According to r²SCAN, MgCd2Ni2O5 in #8 has a total magnetic moment per atom of 0.20 μB/atom.
At the r²SCAN level, Sn3CGe2 in #115 (+0.75% uniaxial deformation along [001]) shows an average DOS within approximately ±0.4 eV of the Fermi level of 0.125 states/eV per atom, a strain energy per atom of 0.313 meV/atom and a longitudinal stress in uniaxial tension (+) or compression (−) of 0.588 GPa.
At the rVV10 level, TaSn4S6Se4 in #156 shows a calculated E_gap of 0.00 eV.
According to GGA-PBEsol, LiCuAlGaSe4 in #39 has a density of 4.531 g/cm^3, an average nearest-neighbor distance of 2.410 Å, a lattice parameter a of 7.825 Å, a unit-cell edge length b of 7.819 Å and a unit-cell parameter c of 11.57 Å.
According to N12, Zr2PtSiGe in #87 (at the lattice parameters of Ti2PtSiGe) has an average DOS within approximately ±0.4 eV of the Fermi level of 0.419 states/eV per atom.
According to LDA, dicobalt carbide (Co2C) in #58 (+0.8% uniaxial deformation along [001]) has an average DOS within approximately ±0.2 eV of the Fermi level of 0.944 states/eV per atom.
At the WC level, CoSnNi6 in P4/mmm shows a total magnetic moment per atom of 0.49 μB/atom.
At the optB88-vdW level, ordered Hf0.5Ti1.5Sn in #156 (remark: doubtful: it includes the strain energy of another functional's geometry) shows a ΔE relative to the P-6m2 configuration of -37.64 meV/atom.